When the N self-interstitial paired with substitutional Y on the Al site (N_{i}–Y_{Al}) in wurtzite AlN (charge +1, spin 1, about C1 symmetry, nucleus: Al with 4 N at 1.81 to 1.86 Å, 1.81 Å from the atom with the most spin) is calculated with HSE, the quadrupole coupling eQVzz/h of ²⁷Al is 12.2 MHz, the field-gradient asymmetry η is 0.30, the net spin on the atom (in its Voronoi cell) is 0.031 electrons, the net s spin on the atom (in its PAW sphere) is 0.002 electrons, the net p spin on the atom (in its PAW sphere) is 0.010 electrons and the net d spin on the atom (in its PAW sphere) is 0.013 electrons.

We ran DD-PBE0 on HSE06 geometries on Rh in an interstitial position (Rh_{i}) in alpha-Al2O3 (charge +2, spin 1/2, about Ci symmetry, nucleus: Al with 6 O at 1.80 to 2.09 Å and 1 Rh at 2.27 Å, 2.27 Å from the atom with the most spin, mean of 2 alike) and found that its quadrupole coupling eQVzz/h of ²⁷Al is -2.97 MHz and its net spin on the atom (in its Voronoi cell) is -0.005 electrons.